First-principles data

SiTe2 (Pa-3) (-0.8% uniaxial strain along [111]) was studied in HISS, where its calculated band gap equals 0.00 eV.

Within HSE06 hybrid DFT, ordered PbSe₀.₂₅S₀.₇₅ (Cmmm) is found to have a calculated band gap of 0.81 eV.

ordered In₀.₂₅Al₀.₇₅P (Amm2) was studied in OFR2, where its volume equals 21.5 Å³/atom.

Within GGA-PBEsol, SrCaRu₂O₆ (P4/mmm) (remark: doubtful) is found to have a volume of 11.8 Å³/atom.

In₅Ga₂As₇ (R3m) was studied in GGA-PBEsol, where its shear modulus (Hill average) equals 28.41 GPa, its Young's modulus (Hill average) equals 73.30 GPa, its elastic constant C11 equals 99.96 GPa, its elastic constant C12 equals 39.02 GPa, its elastic constant C13 equals 33.41 GPa and its elastic constant C33 equals 111.7 GPa.

CuAsN₂ (I4̄2d) was studied in GGA-PBEsol, where its shear modulus (Hill average) equals 68.33 GPa, its Young's modulus (Hill average) equals 180.5 GPa, its elastic constant C11 equals 221.8 GPa, its elastic constant C12 equals 143.6 GPa, its elastic constant C13 equals 136.3 GPa and its elastic constant C33 equals 237.0 GPa.

Hf3ZrSb2As2 (P-3m1) (-1.5% biaxial strain in the (10-10) plane) was studied in GGA-PBEsol (remark: doubtful: the average over energy may be far from the value at the Fermi level itself, and can even change the other way), where its density of states within about 0.4 eV of the Fermi level equals 0.271 states/eV per atom.

Rh₃ReAs₄ (Pm) was studied in PET-OMAD-S (machine-learned potential), where its volume equals 15.4 Å³/atom.

Within r2SCAN meta-GGA, TiCoNi₂Ge₂ (P4mm) is found to have a density of 7.704 g/cm³, a mean distance to the nearest neighbour of 2.420 Å, a lattice constant a of 3.621 Å, a lattice constant c of 6.074 Å and a mean distance from the Co site to its 13 nearest neighbours of 2.829 Å.

Within HSE06 hybrid DFT, Co₂Ag₂CuRh (C2/m) is found to have a density of states within about 0.4 eV of the Fermi level of 0.294 states/eV per atom, a spin polarisation near the Fermi level of -17.05 % and a largest spin moment on one atom of 2.282 μB.

Within N12-SX, Hf₃PtS₈ (P3̄m1) is found to have a calculated band gap of 1.61 eV.

ordered In₀.₇₅Ga₀.₂₅P (I4̄2m) was studied in GGA-PBEsol, where its elastic constant C33 equals 102.2 GPa, its elastic constant C44 equals 47.89 GPa, its Poisson's ratio (Hill average) equals 0.280, its Vickers hardness (empirical estimate) equals 5.481 GPa, its longitudinal speed of sound in a polycrystal equals 5.051 km/s and its transverse speed of sound in a polycrystal equals 2.790 km/s.